{"compound": "Zr2Ti2GeSi", "space_group": "P4mm", "system": "neutral titanium antisite on the zirconium site (next to 1 Ge and 4 Si), 24-atom cell, from the pure elements", "method": "HSE06", "remark": "doubtful: it includes the strain energy of another functional's geometry", "formation energy [eV]": 0.8}
{"compound": "La2NiPtO6(010) surface", "space_group": "P2_1/c", "system": "8.5 Å film", "method": "HSE12s", "remark": "doubtful", "work function [eV]": 5.6}
{"compound": "L12 titanium trialuminide", "system": "mercury replacing aluminum, 1 in 24", "method": "PBEsol", "density of states within about 0.4 eV of the Fermi level [states/eV per atom]": 0.548}
{"compound": "La2Pt3Al4Sn", "space_group": "P-4m2", "method": "r²SCAN-L", "density of states within about 0.4 eV of the Fermi level [states/eV per atom]": 0.584}
{"compound": "Ag2HgGeTe3S", "space_group": "P1", "method": "PET-OMAD-S (machine-learned potential)", "bulk modulus [GPa]": 39}
{"compound": "Hf2S3Se", "space_group": "P21/m", "system": "sheet, 1 layer", "method": "rVV10", "ionization energy [eV]": 6.2}
{"compound": "BaPd2Bi3", "space_group": "R-3m", "system": "neutral native bismuth interstitial, 24-atom cell, from the pure elements", "method": "LDA", "remark": "doubtful: it includes the strain energy of another functional's geometry", "formation energy [eV]": -0.1}
{"compound": "Sc4Cu4PO7", "space_group": "Cm", "system": "close pair", "method": "SevenNet-l3i5 (machine-learned potential)", "remark": "doubtful: the cells may differ in a second way, such as a distortion that only some of them made, so their differences needn't come from the stated change", "interaction energy of the pair (negative for attraction) [eV]": -2.029}
{"compound": "LaNiN", "space_group": "P4_2/mmc", "system": "chlorine replacing nitrogen, 1 in 8", "method": "r²SCAN+rVV10", "substitution energy [eV]": 1.4}
{"compound": "BeY3CrS7", "space_group": "P63", "system": "neutral Cu interstitial, 24-atom cell", "method": "MGGAC", "remark": "not the ground state", "net spin moment of the cell [μB]": 7, "largest spin moment on one atom [μB]": 3.337}
{"compound": "SrHSBr(11-20) surface", "space_group": "P6_3mc", "system": "9.3 Å film", "method": "HSE06", "electron affinity [eV]": 2.0}
{"compound": "ScAgGa", "space_group": "P63/mmc", "system": "(11-20) surface, 6.7 Å film", "method": "PBEsol", "surface energy [J/m²]": 1.5}
{"compound": "CrB-type scandium monosilicide", "space_group": "Cmcm", "method": "r²SCAN+D3(BJ)-ATM", "volume [Å³ per atom]": 18}
{"compound": "Tl2Cu2SnSe4", "space_group": "Fmm2", "method": "PBEsol", "remark": "doubtful: the gap is so narrow that the bands may be crossed or inverted", "calculated smallest direct gap [eV]": 0.182}
{"compound": "HfNiP(010) surface", "space_group": "Pnma", "system": "3.7 Å film", "method": "PBEsol+DMFT", "largest lasting moment of a d shell in the paramagnet [μB]": 0.050, "largest instantaneous moment of a d shell [μB]": 0.992, "mass enhancement of the quasiparticles": 1.101}
{"compound": "NbPt6Ni2(100) surface", "space_group": "C2/m", "system": "11.0 Å film", "method": "vdW-DF3-opt2", "remark": "doubtful: it includes the strain energy of another functional's geometry", "surface energy [J/m²]": 2.1}
{"compound": "ScPdIn2", "space_group": "Cmcm", "system": "(001) surface, 14.5 Å film", "method": "HSE06", "calculated band gap [eV]": 0.0}
{"compound": "PtB", "space_group": "P-3m1", "system": "(10-10) surface, 10.6 Å film", "method": "r²SCAN", "density of states within about 0.2 eV of the Fermi level [states/eV per atom]": 0.244}
{"compound": "Hf5Ti3Ru2", "space_group": "P1", "method": "r²SCAN", "formation energy [eV per atom]": -0.3}
{"compound": "Sr2P(001) surface", "space_group": "Fd-3m", "system": "9.3 Å film", "method": "r²SCAN+D3(BJ)", "work function [eV]": 2.7}
{"compound": "ZnInGa", "space_group": "P4/nmm", "method": "r²SCAN+D3(BJ)-ATM", "calculated band gap [eV]": 0.0}
{"compound": "GdFeSi", "space_group": "P4/nmm", "system": "neutral Fe vacancy, 24-atom cell", "method": "r²SCAN", "density of states within about 0.4 eV of the Fermi level [states/eV per atom]": 0.610, "spin polarisation near the Fermi level [%]": -25.67, "net spin moment of the cell [μB]": 80.05, "largest spin moment on one atom [μB]": 7.380}
{"compound": "Pd4CuIn3", "space_group": "P4/mmm", "method": "LDA", "density of states within about 0.4 eV of the Fermi level [states/eV per atom]": 0.349}
{"compound": "Cu2Al(001) surface", "space_group": "I4_1/amd", "system": "22.2 Å film", "method": "r²SCAN", "density of states within about 0.2 eV of the Fermi level [states/eV per atom]": 0.273}